First-principles data

crystal, system, functional, integrated spin magnetization in the atom's Voronoi volume [electrons]
Si, "substitutional tungsten, charge 0, spin 1, about Td symmetry, nucleus: Si with 4 Si at 2.36 Å, 3.88 Å from the atom with the most spin, mean of 12 alike", DD-PBE0 on HSE06 geometries, 0.019